R-3 Pd20Te7(01-12) on Pbam PbZrO3(100)
functional: r2SCAN+rVV10
remark: this method failed a lab check: work of separation
interfacial work of separation: 0.961 J m-2

hexagonal TaB2(10-11) deposited on orthorhombic YGe(010), coincidence cell 4
functional: r2SCAN+rVV10
interfacial work of separation: 2.29 J m-2
shortest interfacial contact distance: 2.15 Å
contact potential difference Φ(film) − Φ(substrate): 0.0320 eV

cubic MgAg(111) deposited on low-BaSi2O5(100)
functional: r2SCAN+rVV10
remark: this method failed a lab check: work of separation
interfacial work of separation: 0.961 J m-2

Pm-3m FeNi3(110) on P-3m1 ZrTe2(0001)
functional: r2SCAN+rVV10
interfacial work of separation: 1.72 J m-2
shortest interfacial contact distance: 2.50 Å
contact potential difference Φ(film) − Φ(substrate): -0.589 eV

cubic ScPt3(110) deposited on orthorhombic Bi2GeO5(110)
functional: r2SCAN+rVV10
remark: this method failed a lab check: work of separation
interfacial work of separation: 2.44 J m-2

hexagonal La(0001) deposited on rhombohedral MgTiO3(0001)
functional: r2SCAN+rVV10
remark: this method failed a lab check: work of separation
interfacial work of separation: 1.79 J m-2

trigonal TiTe2(0001) deposited on cubic GaN(111)A
functional: r2SCAN+rVV10
remark: this method failed a lab check: work of separation
interfacial work of separation: 0.786 J m-2

trigonal CdAs2O6(10-12) deposited on cubic Rb2O(110), coincidence cell 4
functional: r2SCAN+rVV10
interfacial work of separation: 1.88 J m-2
shortest interfacial contact distance: 1.69 Å
interface dipole Δ: 3.27 eV

anti-Ruddlesden-Popper Na4OI2(001) deposited on trigonal AgScSe2(10-10)
functional: r2SCAN+rVV10
interfacial work of separation: 0.195 J m-2
shortest interfacial contact distance: 3.46 Å
interface dipole Δ: -0.353 eV

3C-Ag(111) deposited on rhombohedral Th3N4(0001)
functional: r2SCAN+rVV10
remark: this method failed a lab check: work of separation
interfacial work of separation: 1.03 J m-2

columbite-type MgNb2O6(010) deposited on wolframite-type ZnWO4(010)
functional: r2SCAN+rVV10
interfacial work of separation: 1.75 J m-2
shortest interfacial contact distance: 2.08 Å
interface dipole Δ: 0.487 eV

columbite-type MgNb2O6(110) deposited on cubic PrN(100)
functional: r2SCAN+rVV10
interfacial work of separation: 1.55 J m-2
shortest interfacial contact distance: 1.94 Å
interface dipole Δ: 0.936 eV